Calculations on ZnPbCl4 in I41/amd, no. 141 with HSE06 yield a calculated least direct gap of 5.10 eV, a calculated band gap with spin-orbit coupling of 4.27 eV and a calculated least direct gap with spin-orbit coupling of 4.36 eV.
With HSE06, we obtain for Ag2RbCl3 in Immm, no. 71 a calculated least direct gap of 3.74 eV and a calculated band gap with spin-orbit coupling of 2.79 eV.
With HSE06, we obtain for AlLiRb2H6 in P-3m1, no. 164 a calculated least direct gap of 3.70 eV and a calculated band gap with spin-orbit coupling of 3.55 eV.
Calculations on Nb2Na2O5Cl2 in I4/mmm, no. 139 with HSE06 yield a calculated least direct gap of 3.55 eV and a calculated band gap with spin-orbit coupling of 2.87 eV.
With HSE06, we obtain for NbHTeS in R3m, no. 160 a calculated least direct gap of 2.50 eV, a calculated band gap with spin-orbit coupling of 1.51 eV and a calculated least direct gap with spin-orbit coupling of 2.40 eV.
With HSE06, we obtain for Cs2EuF5 in C2/m a calculated least direct gap of 5.13 eV.
With r2SCAN+rVV10, we obtain for CsBeInI4 in P21/m a calculated least direct gap of 2.89 eV and a calculated band gap with spin-orbit coupling of 2.72 eV.
With r2SCAN+U, we obtain for FeMnLaSrO6 in Cm, no. 8 a calculated least direct gap of 2.27 eV.
Calculations on SbBO3 in C2/c, no. 15 with HSE06 yield a calculated least direct gap of 4.78 eV, a calculated band gap with spin-orbit coupling of 4.74 eV and a calculated least direct gap with spin-orbit coupling of 4.76 eV.
Calculations on InSr3P3 in Pnma, no. 62 with HSE06 yield a calculated least direct gap of 1.43 eV and a calculated band gap with spin-orbit coupling of 1.43 eV.
Calculations on Bi2YbCaCs2 in P-4m2, no. 115 with HSE06 yield a calculated least direct gap of 1.57 eV, a calculated band gap with spin-orbit coupling of 0.99 eV and a calculated least direct gap with spin-orbit coupling of 1.02 eV.
With HSE06, we obtain for PdSr2Na3O6 in C2/m, no. 12 a calculated least direct gap of 0.58 eV.
Calculations on Na3Ce2SmS6 in C2/m with HSE06 (remark: 4f levels left out) yield a calculated least direct gap of 2.89 eV.
With HSE06, we obtain for VIn2MnCl6 in P-1, no. 2 a calculated least direct gap of 3.32 eV.
Calculations on C24H20BNa in I-42m with r2SCAN+rVV10 yield a calculated least direct gap of 4.07 eV.
Calculations on Li3AlH6 (lithium aluminum hexahydride) in P21/c, no. 14 with r²SCAN yield a calculated least direct gap of 4.39 eV.
With HSE06, we obtain for C7H7BrN2O in P21 a calculated least direct gap of 4.79 eV and a calculated band gap with spin-orbit coupling of 4.59 eV.
With HSE06, we obtain for Gd4NCl5 in C2/m, no. 12 a calculated least direct gap of 0.48 eV.
With HSE06, we obtain for UNi2Tl2S4 in C2/m, no. 12 a calculated least direct gap of 1.48 eV.
With HSE06, we obtain for RuBa3LiO6 in R-3c, no. 167 a calculated least direct gap of 2.91 eV.
Calculations on C13H13NO4 in C2, no. 5 with r2SCAN+rVV10 yield a calculated least direct gap of 3.02 eV.
Calculations on CoNa4O3 in Cc, no. 9 with HSE06 yield a calculated least direct gap of 2.78 eV.
With HSE06, we obtain for CoGd2BaO5 in Immm, no. 71 a calculated least direct gap of 3.15 eV.
Calculations on C14H30N2O14 in P-1, no. 2 with r2SCAN+rVV10 yield a calculated least direct gap of 4.97 eV.